First-principles data

At the HSE06+D3 level, C₂₆H₈Br₂F₁₄N₂O₄ in P1̄ shows a computed lowest direct bandgap of 2.577 eV.
At the HSE06+D3(BJ) level, C7H4NiO2S7 in C2/c (at 4 GPa) shows a lowest zone-center optical phonon frequency (negative if imaginary) of 49.74 cm⁻¹.
At the r²SCAN level, CaAu₅Si₂ in Immm (-1% axial strain in the [010] direction) shows a distance from calcium to the furthest atom in its first coordination sphere of 3.865 Å and an average Poisson strain of 0.409 %.
At the SevenNet-l3i5 (machine-learned potential) level, CaInNO in Pca2₁ (remark: without LO-TO splitting) shows a top zone-centre optical mode of 546 cm⁻¹.
According to PET-OMAD-S (machine-learned potential), Mo₃Cu in Pm3̄n has a ΔEf of 0.1 eV/atom.
At the r2SCAN+D3(BJ) level, CaS₂C₂O₆F₆ in R3̄ (under biaxial strain of +2.4% in the (0001) plane, other dimensions fixed) (remark: doubtful) shows a mh* (harmonic average over directions) of 6.719 m_e.
At the evGW0@r2SCAN level, WTeO₆ in P3 shows an energy at which optical absorption first reaches 10 per micrometre of 4.300 eV, an optical reflectance for 589 nm light of 15.66 %, a refractive index at 589 nm of 2.310, a k (589 nm) of 0.000, a refractive index at 193 nm of 1.749 and a k (193 nm) of 1.479.
According to LDA (VWN), MgSc₂SnO₆ in P6̄m2 has a computed bandgap energy of 1.4 eV.